Calculated properties

compound & symmetry & theory & ionisation energy of a hydrogen-like donor [meV] & effective Bohr radius of a hydrogenic donor [angstrom] & static dielectric constant for point-charge screening \\
\hline
AuNa$_{3}$Se$_{2}$ & R$\bar{3}$c & r2SCAN+rVV10 & 200.8 & 4.9 & 7.4 \\
Bi$_{4}$CaO$_{9}$ & P2/c & r²SCAN & 49.2 & 5.7 & 25.7 \\
Ga$_{3}$N$_{4}$Y & Cm & r²SCAN & 19.1 & 31.8 & 11.9 \\
In$_{2}$O$_{6}$SnZn & R3 & r²SCAN & 19.1 & 28.7 & 13.2 \\